{"formula": "Cu3LaGe", "sg": "Cm", "xc": "BEEF-vdW", "calculated energy band gap [eV]": 0.0}